Q: What does r2SCAN+rVV10 give for Ag$_{12}$TcAs$_3$Se$_{16}$(001) surface (Cm)?
A: The surface energy is 0.26 J/m².

Task: estimate the r2SCAN result for Rb4U5O15 (P4/mmm).
Answer: volume 16.6 Å³ per atom

Task: estimate the r2SCAN result for KAgHfTe$_2$S (Pnma).
Answer: calculated band gap 0.36 eV

Q: What does r2SCAN+rVV10 give for Sr$_2$N (R$\bar{3}$m)?
A: The shear modulus is 11 GPa and the Young's modulus is 30 GPa.

Q: What does r2SCAN give for Pd$_2$GaSb (P2$_1$/c)?
A: The elongation of the equilibrium shape is 1.14, the flatness of the equilibrium shape is 1.18, the share of the equilibrium shape on its main form of face is 23 %, the mean surface energy of the equilibrium shape is 0.88 J/m², the formation energy of a 5 nm particle is -0.384 eV per atom and the sphericity of the equilibrium shape is 0.94.

Task: estimate the r2SCAN result for B2AsP (I-42d).
Answer: binding energy of a hydrogen-like acceptor 65.1 meV, orbital radius of a hydrogen-like acceptor 12.0 Å, binding energy of a hydrogen-like donor 57.5 meV, orbital radius of a hydrogen-like donor 13.2 Å and static permittivity that screens a point charge 9.2

Q: What does HSE06 give for KNa(HNO3)4(NO3)2 (P1)?
A: The calculated band gap is 5.10 eV.

Q: What does RPBE give for Pd$_2$Cd$_2$Al(001) surface (I4/mmm)?
A: The adsorption energy of O by RPBE is 0.96 eV.

Task: estimate the r2SCAN result for BiPt2Te3 (P-3m1).
Answer: bulk modulus 54 GPa

Q: What does r2SCAN+rVV10 give for CdZn3Ga4Sb4Te4 (R3m)?
A: The net moment is 0.00 μB per atom.

Q: What does r2SCAN+rVV10 give for KHg$_2$I (Cmcm)?
A: The volume is 34.9 Å³ per atom.

Task: estimate the r2SCAN result for BaTe$_4$ (P2$_1$/c).
Answer: energy of formation -0.83 eV per atom